Within r2SCAN, orthorhombic Hf2Ti2N in Cmmm (remark: doubtful: the cell and its end members may not have kept one structure) is found to have a mixing energy relative to Ti4N and Hf4N in the Cmmm structure of 13.94 meV/atom.